DFT results

Task: estimate the PET-OMat-S (machine-learned potential) result for orthorhombic ordered YPt4Ga0.5Al0.5 (Cmmm) (remark: without LO-TO splitting).
Answer: top optical phonon 340 cm-1

Task: estimate the EAM (force field) result for Ti3WCo8 (R3m) (remark: without LO-TO splitting).
Answer: top optical phonon 421 cm-1